DFT results

Br₄KSb [C2/c]
functional: r2SCAN + SOC
VB spin splitting: 0.00 meV
valence-band spin-splitting strength α_v: 0.00 eV Å
spin-splitting energy ΔE (CB): 0.00 meV
spin-splitting coefficient α_CB: 0.00 eV Å

C₁₁H₁₃N₃O₃ [P1̄]
functional: r2SCAN + SOC
VB spin splitting: 0.00 meV
valence-band spin-splitting strength α_v: 0.00 eV Å
spin-splitting energy ΔE (CB): 0.00 meV
spin-splitting coefficient α_CB: 0.00 eV Å

AuTeO4 [C2/m]
functional: r2SCAN + SOC
VB spin splitting: 0.00 meV
valence-band spin-splitting strength α_v: 0.00 eV Å
spin-splitting energy ΔE (CB): 0.00 meV
spin-splitting coefficient α_CB: 0.00 eV Å

C₇H₁₁NO₄S [P1̄]
functional: r2SCAN + SOC
VB spin splitting: 0.00 meV
valence-band spin-splitting strength α_v: 0.00 eV Å
spin-splitting energy ΔE (CB): 0.00 meV
spin-splitting coefficient α_CB: 0.00 eV Å

Li₄NiO₆Ti [C2]
functional: r2SCAN + SOC
VB spin splitting: 31 meV
spin-splitting energy ΔE (CB): 2 meV

Fr₂HgPo₂ [C2/m]
functional: r2SCAN + SOC
VB spin splitting: 0.00 meV
valence-band spin-splitting strength α_v: 0.00 eV Å
spin-splitting energy ΔE (CB): 0.00 meV
spin-splitting coefficient α_CB: 0.00 eV Å

Ba2Y2Zn8O13 [Cm]
functional: r2SCAN + SOC
VB spin splitting: 0.00 meV
spin-splitting energy ΔE (CB): 0.00 meV

C₁₀H₁₄NO₅P [P2₁]
functional: r2SCAN + SOC
VB spin splitting: 0.00 meV
spin-splitting energy ΔE (CB): 0.00 meV

Al₂As₂O₇Rb₂ [P3̄m1]
functional: r2SCAN + SOC
VB spin splitting: 0.00 meV
valence-band spin-splitting strength α_v: 0.00 eV Å
spin-splitting energy ΔE (CB): 0.00 meV
spin-splitting coefficient α_CB: 0.00 eV Å

ordered Cs₀.₅Na₀.₅ZnP [P3̄m1]
functional: r2SCAN + SOC
VB spin splitting: 0.00 meV
valence-band spin-splitting strength α_v: 0.00 eV Å
spin-splitting energy ΔE (CB): 0.00 meV
spin-splitting coefficient α_CB: 0.00 eV Å

Ag₂SSe₃SnSr [P1]
functional: r2SCAN + SOC
VB spin splitting: 0.00 meV
spin-splitting energy ΔE (CB): 0.00 meV
spin-splitting coefficient α_CB: 0.12 eV Å

Ca₃O₆W [C2/m]
functional: r2SCAN + SOC
VB spin splitting: 0.00 meV
valence-band spin-splitting strength α_v: 0.00 eV Å
spin-splitting energy ΔE (CB): 0.00 meV
spin-splitting coefficient α_CB: 0.00 eV Å

CsS₇ScV₂ [C2]
functional: r2SCAN + SOC
VB spin splitting: 0.00 meV
spin-splitting energy ΔE (CB): 0.00 meV
spin-splitting coefficient α_CB: 0.06 eV Å

MgO₃Zr [R3̄]
functional: r2SCAN + SOC
VB spin splitting: 0.00 meV
valence-band spin-splitting strength α_v: 0.00 eV Å
spin-splitting energy ΔE (CB): 0.00 meV
spin-splitting coefficient α_CB: 0.00 eV Å

NaO₅PTe [P1̄]
functional: r2SCAN + SOC
VB spin splitting: 0.00 meV
valence-band spin-splitting strength α_v: 0.00 eV Å
spin-splitting energy ΔE (CB): 0.00 meV
spin-splitting coefficient α_CB: 0.00 eV Å

Li₇O₆Sb [P1]
functional: r2SCAN + SOC
VB spin splitting: 2 meV
spin-splitting energy ΔE (CB): 0.00 meV

B₂In₃O₁₂Ta₃ [P6̄2m]
functional: r2SCAN + SOC
VB spin splitting: 0.00 meV
spin-splitting energy ΔE (CB): 0.00 meV

FIOSr₂ [Cmme]
functional: r2SCAN + SOC
VB spin splitting: 0.00 meV
valence-band spin-splitting strength α_v: 0.00 eV Å
spin-splitting energy ΔE (CB): 0.00 meV
spin-splitting coefficient α_CB: 0.00 eV Å

Na2Ag2CdCl6 [C2/m]
functional: r2SCAN + SOC
VB spin splitting: 0.00 meV
valence-band spin-splitting strength α_v: 0.00 eV Å
spin-splitting energy ΔE (CB): 0.00 meV
spin-splitting coefficient α_CB: 0.00 eV Å

AgIn₅Te₈ [P4̄2m]
functional: r2SCAN + SOC
VB spin splitting: 0.00 meV
valence-band spin-splitting strength α_v: 0.23 eV Å
spin-splitting energy ΔE (CB): 0.00 meV
spin-splitting coefficient α_CB: 0.11 eV Å

I₆LiNb [C2/m]
functional: r2SCAN + SOC
VB spin splitting: 0.00 meV
valence-band spin-splitting strength α_v: 0.00 eV Å
spin-splitting energy ΔE (CB): 0.00 meV
spin-splitting coefficient α_CB: 0.00 eV Å

C₈H₁₁Cl₂O₂PPd [P1̄]
functional: r2SCAN + SOC
VB spin splitting: 0.00 meV
valence-band spin-splitting strength α_v: 0.00 eV Å
spin-splitting energy ΔE (CB): 0.00 meV
spin-splitting coefficient α_CB: 0.00 eV Å

C₄H₁₂N₆O₃ [P1̄]
functional: r2SCAN + SOC
VB spin splitting: 0.00 meV
valence-band spin-splitting strength α_v: 0.00 eV Å
spin-splitting energy ΔE (CB): 0.00 meV
spin-splitting coefficient α_CB: 0.00 eV Å

C4H11GaN2S2 [P21/c]
functional: r2SCAN + SOC
VB spin splitting: 0.00 meV
valence-band spin-splitting strength α_v: 0.00 eV Å
spin-splitting energy ΔE (CB): 0.00 meV
spin-splitting coefficient α_CB: 0.00 eV Å

F₈La₂Pb [C2/m]
functional: r2SCAN + SOC
VB spin splitting: 0.00 meV
valence-band spin-splitting strength α_v: 0.00 eV Å
spin-splitting energy ΔE (CB): 0.00 meV
spin-splitting coefficient α_CB: 0.00 eV Å

BaPoO3 [P21/m]
functional: r2SCAN + SOC
VB spin splitting: 0.00 meV
valence-band spin-splitting strength α_v: 0.00 eV Å
spin-splitting energy ΔE (CB): 0.00 meV
spin-splitting coefficient α_CB: 0.00 eV Å

C₂H₆NaO₃PSe [P2₁/c]
functional: r2SCAN + SOC
VB spin splitting: 0.00 meV
valence-band spin-splitting strength α_v: 0.00 eV Å
spin-splitting energy ΔE (CB): 0.00 meV
spin-splitting coefficient α_CB: 0.00 eV Å

CsNpO₄ [P4/mmm]
functional: r2SCAN + SOC
VB spin splitting: 0.00 meV
valence-band spin-splitting strength α_v: 0.00 eV Å
spin-splitting energy ΔE (CB): 0.00 meV
spin-splitting coefficient α_CB: 0.00 eV Å

AgBr₅Rb₄ [I4]
functional: r2SCAN + SOC
VB spin splitting: 2 meV
spin-splitting energy ΔE (CB): 0.00 meV

NaTlO [Pmmn]
functional: r2SCAN + SOC
VB spin splitting: 0.00 meV
valence-band spin-splitting strength α_v: 0.00 eV Å
spin-splitting energy ΔE (CB): 0.00 meV
spin-splitting coefficient α_CB: 0.00 eV Å

F₆Fr₂ScTl [Fm3̄m]
functional: r2SCAN + SOC
VB spin splitting: 0.00 meV
valence-band spin-splitting strength α_v: 0.00 eV Å
spin-splitting energy ΔE (CB): 0.00 meV
spin-splitting coefficient α_CB: 0.00 eV Å

BiO₄P [Pmn2₁]
functional: r2SCAN + SOC
VB spin splitting: 23 meV
spin-splitting energy ΔE (CB): 650 meV